We ran HSE06 hybrid DFT on La3Co3Sb (No. 176) and found that its density of states within about 0.4 eV of the Fermi level is 0.432 states/eV per atom, its spin polarisation near the Fermi level is -21.07 % and its largest spin moment on one atom is 1.852 μB.
When a neutral tin monovacancy (VSn) in SrSn2Te3 (No. 164) (24-atom cell) is calculated with M06-HF (remark: doubtful), the calculated widest gap near the Fermi level is 2.894 eV and the calculated gap between filled and empty levels is 2.894 eV.
When the (100) surface of RbZnInAs2 (C2/m) (6.7 Å film) is calculated with r2SCAN meta-GGA, the ionization potential is 3.61 eV.
When Na5AuBrCl3 (Cm) is calculated with HSE06 hybrid DFT, the formation energy is -1.50 eV per atom.
When NiVO4 (No. 15) is calculated with PBEsol+DMFT, the largest lasting moment of a d shell in the paramagnet is 0.896 μB and the largest instantaneous moment of a d shell is 1.454 μB.
We ran r2SCAN meta-GGA on the (100) surface of PdCo2Ge2 (P4/mbm) (10.2 Å film) (remark: doubtful) and found that its density of states within about 0.2 eV of the Fermi level is 0.553 states/eV per atom, its spin polarisation near the Fermi level is -8.05 % and its largest spin moment on one atom is 1.760 μB.
We ran GGA-PBEsol on a neutral tantalum monovacancy (VTa) in TaCoSi (No. 62) (24-atom cell) and found that its density of states within about 0.4 eV of the Fermi level is 0.636 states/eV per atom.
We ran SG4 on a 2D slab of ordered MoSe0.5Te1.5 (No. 6) (3 layers) and found that its density of states within about 0.2 eV of the Fermi level is 0.299 states/eV per atom.